Calculated properties

[DFT-r2SCAN] Al3Ir (P6_3/mmc), freestanding (0001) thin film (t = 0.77 nm), 6 atomic layers, Al termination on both faces, as-cut d_12 = 1.32 Å to the mixed Al/Ir subsurface layer (remark: not checked against measurements; magnetic here, unlike the bulk, perhaps spuriously): formation energy per atom relative to the parent bulk crystal at 0 K = 0.371 eV atom⁻¹, energy relative to bulk, normalised to the nominal surface area (T = 0 K) = 1.50 J/m2
[PBEsol on rescaled r2SCAN geometries] OsSi (osmium monosilicide) (Pm-3m), freestanding (111) thin film (t = 0.76 nm), 9-layer slab, Si-terminated on both sides (remark: not checked against measurements): excess energy with respect to bulk at 0 K with diamond-cubic silicon as the reference for surplus atoms = 0.341 eV atom⁻¹, E_excess/A_nominal at 0 K (surplus atoms vs. diamond Si) = 1.64 J/m2
[DFT-r2SCAN] W2N (I41/amd), free-standing 0.48 nm diameter [001] nanowire, 12 atoms per repeat, as W8N4 (remark: not checked against measurements; magnetic here, unlike the bulk, perhaps spuriously): formation energy per atom relative to the parent bulk crystal at 0 K = 1.728 eV atom⁻¹, energy relative to bulk, normalised to the nominal surface area (T = 0 K) = 2.77 J/m2
[RPBE on rescaled r2SCAN geometries] Pd2Al3 (P-3m1), freestanding [2-1-10]-oriented nanowire, 0.98 nm in diameter,, wire stoichiometry Al12Pd8, 20 atoms in the 1D unit cell (remark: not checked against measurements): formation energy per atom relative to the parent bulk crystal at 0 K = 0.617 eV atom⁻¹, energy relative to bulk, normalised to the nominal surface area (T = 0 K) = 1.48 J/m2
[DFT-r2SCAN] Nb3Al (triniobium aluminide) (Pm-3n), freestanding [110]-oriented nanowire, 0.92 nm in diameter,, wire stoichiometry Al7Nb21, 28 atoms in the 1D unit cell (remark: not checked against measurements; magnetic here, unlike the bulk, perhaps spuriously): formation energy per atom relative to the parent bulk crystal at 0 K = 1.112 eV atom⁻¹, energy relative to bulk, normalised to the nominal surface area (T = 0 K) = 2.33 J/m2
[RPBE on rescaled r2SCAN geometries] Al3Hf (I4/mmm), freestanding [100]-oriented nanowire, 0.47 nm in diameter,, D022, Al3Hf per repeat unit, i.e. 4 atoms (remark: not checked against measurements): formation energy per atom relative to the parent bulk crystal at 0 K = 1.672 eV atom⁻¹, energy relative to bulk, normalised to the nominal surface area (T = 0 K) = 1.80 J/m2
[PBEsol on rescaled r2SCAN geometries] Ni2Si (Pnma), free-standing 0.74 nm thick (010) film, 4 atomic layers (remark: not checked against measurements): formation energy per atom relative to the parent bulk crystal at 0 K = 0.410 eV atom⁻¹, energy relative to bulk, normalised to the nominal surface area (T = 0 K) = 2.28 J/m2